First-principles data

## rutile TiO2, platinum-on-titanium substitution, charge +2, spin 1, about C1 symmetry, nucleus: Pt with 6 O at 1.91 to 1.97 Å, part of the defect, 1.91 Å from the atom with the most spin
r2SCAN on HSE06 geometries results
remark: transition-metal guests' couplings missed their lab check; the orbital term is left out, and may be large; in a test radical the isotropic part was over 25% off the all-electron value
axial ¹⁹⁵Pt hyperfine coupling b (A∥ = a + 2b): 62.3 MHz